Q: What does RPBE//r2SCAN+rVV10 give for the reaction H* + H* → H2(g) (recombinative desorption; both atoms leave one Ge atom) with both atoms from the first of two neighbouring top atoms that aren't dimerised (GeH-H and GeH-H) on Ge(001)-(2×1)-H surface with the in-plane lattice strained −3.0% from its unstrained value (2.41 nm² surface cell) (remark: r2SCAN+rVV10 missed its lab check on barriers)?
A: The activation energy barrier (Ea) is 1.54 eV and the reverse activation energy from the adsorbed products is 0.73 eV.

Task: estimate the r2SCAN+rVV10 result for the ligand transfer F* + HCOOH → HCOO* + HF, which hands HCOO to a top Al atom (originally bonded to 5 F) on α-AlF3(01-12) at its fivefold site (1.92 nm² cell) (remark: this method missed its lab check on barriers; a lower path may exist).
Answer: ΔE‡ relative to the adsorbed state 1.74 eV, relative energy of the transition state, with the separated reactants as zero -0.44 eV and reverse activation energy from the adsorbed products 1.69 eV

Task: estimate the RPBE//r2SCAN+rVV10 result for the etch step (*O)2SiF2 + CF2(g) → (*O)SiF2-CF2-*O (CF2 inserting into the Si-O back bond; once the site has reacted with 1 HF) on SiO₂(101) (α-cristobalite) with a surface hydroxyl density of 4.9 nm⁻² in the form of single silanols (1.63 nm² surface cell) (remark: r2SCAN+rVV10 missed its lab check on barriers).
Answer: ΔE‡ relative to the adsorbed state 0.82 eV, relative energy of the transition state, with the separated reactants as zero 0.72 eV and Eb,rev 1.05 eV

Q: What does HSE06-D3(BJ)//r2SCAN+rVV10 with a CCSD(T) cluster correction give for the etch step (*Si)(*SiH)2Si(OH) + H2O(g) + H2O(g) → (*Si)(*SiH)Si(OH)2 + *SiH2 + H2O(g) (H2O breaking the Si-Si chain bond, with a second H2O as the proton's relay) on Si(110):H (1 H per top Si) (1.25 nm² surface cell) (remark: r2SCAN+rVV10 missed its lab check on barriers; a lower path may exist)?
A: The intrinsic activation barrier (referenced to the adsorbed reactants) is 2.67 eV, the transition-state energy minus the sum of the isolated reactant energies is 1.95 eV and the reverse activation energy relative to the adsorbed products is 1.98 eV.

Q: What does rev-vdW-DF2//r2SCAN+rVV10 give for the reaction BuCCH → C6H9* + H* (by C-H scission, with the H going to the surface's N; BuCCH = 1-hexyne) on pristine (100) surface of TiN (1.16 nm² supercell) (remark: r2SCAN+rVV10 missed its lab check on barriers)?
A: The ΔE‡ (from the adsorbed state) is 0.95 eV and the transition-state level, with the zero of energy at the separated reactants is 0.16 eV.

Q: What does ωB97M-V//r2SCAN+rVV10 give for the etch step *Sr + *OH + HCl(g) → *Sr-Cl + H2O(g) (HCl turning OH into H2O, with its Cl going to Sr; once the site has reacted with 1 HCl) on clean SrO-terminated (001) surface of tetragonal SrTiO₃ (1.21 nm² surface cell) (remark: not checked against measurements; a barrierless path may exist; a higher saddle may lie on the way; the saddle covers only a later part of the step)?
A: The ΔE‡ relative to the adsorbed state is 0.17 eV, the relative energy of the transition state, with the separated reactants as zero is -0.39 eV and the maximum energy climb along the path through desorption, from any state to a later one is 1.03 eV.

Task: estimate the rev-vdW-DF2//r2SCAN+rVV10 result for the reaction O-H* + O-HfI3* → (O)2HfI2* + HI (later ligand exchange; following O-H* + HfI4 → O-HfI3* + HI; the grafted Hf is bonded to two O and one OH of the surface) on monoclinic HfO₂(-111) with hydroxyl coverages of 2.3 OH/nm² (terminal) and 2.3 OH/nm² (bridging) (1.31 nm² surface cell) (remark: r2SCAN+rVV10 missed its lab check on barriers).
Answer: activation energy barrier (Ea) 1.12 eV, reverse activation energy from the adsorbed products 0.18 eV and overall barrier height, largest energy difference between any state and a later, higher one, counting desorption 1.66 eV

Q: What does r2SCAN+rVV10 give for the reaction N-Hf(NMe2)3* + NH3 → N-Hf(NH2)(NMe2)2* + HNMe2 (co-reactant's ligand exchange; following N-H* + Hf(NMe2)4 → N-Hf(NMe2)3* + HNMe2; the grafted Hf is bonded to one NH and one NH2 of the surface) on β-Si3N4(0001) with 6.0 NH2 and 6.0 NH per nm² (1.50 nm² cell) (remark: this method missed its lab check on barriers)?
A: The transition-state energy relative to the adsorbed state is 0.93 eV, the ΔE‡ measured from the infinitely separated reactants is 0.19 eV and the reverse activation energy from the adsorbed products is 0.38 eV.

Task: estimate the rev-vdW-DF2//r2SCAN+rVV10 result for the etch step *CoI + *I → CoI2(g) (the Co is an adatom, and takes I from the terrace) on Co(0001) with 4.8 I per nm² on its terrace (0.84 nm² cell) (remark: not checked against measurements; another form of the site takes a further ligand with no barrier; other bonds change too).
Answer: reaction barrier with respect to the path's starting point 0.03 eV and reverse activation energy from the adsorbed products 0.02 eV

Q: What does r2SCAN+rVV10 give for the reaction Si (adatom) + Ga (top layer) → Si (top layer) + Ga (adatom) (an adatom's exchange into the top layer) on clean (11-20) surface of GaN (1.14 nm² surface cell) (remark: not checked against measurements; its electronic state is in doubt)?
A: The activation energy barrier (Ea) is 0.90 eV and the energy barrier of the reverse step is 3.05 eV.

Q: What does r2SCAN+rVV10 give for the reaction Si-N + H2O → Si-OH + H-N of one molecule with one Si-N bond in hydrogenated amorphous silicon nitride (SiN:H) with 20% H (modelled as Si44N62H26) (mean over 3 typical bonds) (remark: barely checked against measurements; the glass is a bond-switching model; probably about 0.2 eV too low, to judge by coupled cluster on molecules; many such bonds gave no path; at some sites the attacked bond doesn't fully break)?
A: The barrier height from the molecule's lowest-energy configuration adjacent to the bond is 1.96 eV.

Q: What does r2SCAN+rVV10 give for the reaction O-H* + Ru(C6H6)(chd) → O-Ru(C6H6)(chd·H)* (Ru(C6H6)(chd) = (benzene)(1,3-cyclohexadiene)ruthenium) on Cu₂O(100) with 5.6×10¹⁴ cm⁻² bridging OH (copper native oxide model) (1.43 nm² supercell) (remark: this method missed its lab check on barriers; a lower path may exist)?
A: The ΔE‡ (from the adsorbed state) is 1.33 eV and the transition-state level, with the zero of energy at the separated reactants is 0.34 eV.

Task: estimate the RPBE//r2SCAN+rVV10 result for the etch step *CuBr + *Br → CuBr2(g) (the Cu is an adatom, and takes Br from the terrace) on Cu(100) with 3.9×10¹⁴ cm⁻² Br adsorbed on the terrace (1.01 nm² surface cell) (remark: not checked against measurements).
Answer: forward activation energy -0.03 eV and reverse activation energy from the adsorbed products 0.20 eV

Task: estimate the rev-vdW-DF2//r2SCAN+rVV10 result for the reaction PCl3 → PCl2* + Cl* (opening one of the surface's Si-Ge bonds) on Si₀.₅Ge₀.₅(100)-(2×1):H (1 H per dimer atom) (1.22 nm² supercell) (remark: r2SCAN+rVV10 missed its lab check on barriers; a lower path may exist; one random arrangement of the alloy).
Answer: ΔE‡ (from the adsorbed state) 1.30 eV and transition-state level, with the zero of energy at the separated reactants 0.97 eV

Task: estimate the PBE0-D3(BJ) on r2SCAN+rVV10 geometries result for the reaction Al-O + H2O → Al-OH + H-O of one molecule with one Al-O bond in Al₂O₃ with an amorphous structure (for one representative 1.78 Å Al–O bond, attacked Al coordinated by 5 O, leaving O by 3 Al, at 129° and 136° to the breaking bond) (remark: barely checked against measurements; a learned potential made the glass; other bonds change too; probably about 0.2 eV too low, to judge by coupled cluster on molecules; the search is unsure in glasses with a metal; includes the molecule's move from another atom, where it may react more easily; the attacked bond doesn't fully break; a higher saddle may lie on the way).
Answer: barrier height from the molecule's lowest-energy configuration adjacent to the bond 1.42 eV

Q: What does ωB97M-V//r2SCAN+rVV10 give for the etch step *TiF + HF(g) → *TiF-F + H (on 1 O) (HF splitting its H-F bond; once the site has reacted with 1 HF) on bare anatase TiO2(101) (1.16 nm² cell) (remark: not checked against measurements)?
A: The ΔE‡ relative to the adsorbed state is 1.20 eV, the relative energy of the transition state, with the separated reactants as zero is 0.45 eV and the Eb,rev is 0.19 eV.